First-principles data

At the mBEEF level, ZnAu (space group P4/mmm) (on the lattice of TaAu) shows a DOS near E$_F$ (about ±0.2 eV) of 0.290 states/eV per atom and an average Fermi velocity of 12.04 10⁵ m/s.
At the HSE06 level, ThCu$_2$Sb$_2$ (space group P$\bar{3}$m1) shows a DOS near E$_F$ (about ±0.2 eV) of 0.081 states/eV per atom.
At the r2SCAN level, Mn2FeCo (space group Imm2) shows a DOS near E$_F$ (about ±0.2 eV) of 0.434 states/eV per atom, an average Fermi velocity of 4.375 10⁵ m/s, a DOS spin polarization near E$_F$ of -32.00 % and a largest local magnetic moment (spin contribution) of 3.681 μB.
At the r2SCAN-L level, NiCuAl (space group Imma) (at 1.5 GPa) shows a DOS near E$_F$ (about ±0.2 eV) of 0.506 states/eV per atom.
According to optPBE-vdW, W$_3$Ta$_2$NbAl$_2$ (space group Pm) has a DOS near E$_F$ (about ±0.2 eV) of 0.948 states/eV per atom.
According to r2SCAN+SOC, tetragonal U$_3$Si has a DOS near E$_F$ (about ±0.2 eV) of 1.970 states/eV per atom and an energy relative to the Pm$\bar{3}$m phase of -30.48 meV/atom.
At the LDA level, RuAgP (space group F$\bar{4}$3m) shows a DOS near E$_F$ (about ±0.2 eV) of 0.510 states/eV per atom and an average Fermi velocity of 5.818 10⁵ m/s.
According to r2SCAN, Pd3Sb (space group Pm-3m) has a DOS near E$_F$ (about ±0.2 eV) of 0.757 states/eV per atom, an average Fermi velocity of 3.828 10⁵ m/s, a VRH shear modulus G of 37.91 GPa, a polycrystalline Young's modulus (Hill) of 105.4 GPa, an elastic stiffness coefficient c$_{11}$ of 205.6 GPa and an elastic stiffness coefficient c$_{12}$ of 137.7 GPa.
At the BLYP level, La$_2$Cr$_2$CSi$_2$ (space group I4/mmm) (at 2 GPa) shows a DOS near E$_F$ (about ±0.2 eV) of 0.845 states/eV per atom.
According to PBEsol, ScHf$_4$Fe$_5$ (space group P4/mmm) has a DOS near E$_F$ (about ±0.2 eV) of 0.364 states/eV per atom.
According to r2SCAN, TiSe (space group Pnma) (+1.6% uniaxial strain along [001], other dimensions held) has a DOS near E$_F$ (about ±0.2 eV) of 0.529 states/eV per atom, a total energy per atom referenced to zero strain of 2.080 meV/atom and a tension-positive uniaxial stress of 2.643 GPa.
At the r2SCAN level, NbGeO$_4$ (space group Cmmm) (-1% biaxial strain in the (001) plane) shows a DOS near E$_F$ (about ±0.2 eV) of 0.232 states/eV per atom, a total energy per atom referenced to zero strain of 3.320 meV/atom and a mean in-plane normal stress in the tension-positive convention of -4.778 GPa.
At the PBEsol level, Hf$_4$Ir (space group Ibam) (on the lattice of Hf4Co) shows a DOS near E$_F$ (about ±0.2 eV) of 1.102 states/eV per atom.
At the PBEsol level, NiB$_4$ (space group R$\bar{3}$m) (+0.8% biaxial strain in the (0001) plane) shows a DOS near E$_F$ (about ±0.2 eV) of 0.179 states/eV per atom, a total energy per atom referenced to zero strain of 1.003 meV/atom and a mean in-plane normal stress in the tension-positive convention of 3.258 GPa.
At the SCAN level, NiIn$_5$ (space group P4/mmm) shows a DOS near E$_F$ (about ±0.2 eV) of 0.528 states/eV per atom.
According to PBEsol, ZnMn$_2$CrO$_6$ (space group R3) (remark: doubtful: the average over energy may be far from the value at the Fermi level itself, and can even change the other way) has a DOS near E$_F$ (about ±0.2 eV) of 0.269 states/eV per atom and a DOS spin polarization near E$_F$ of 92.52 %.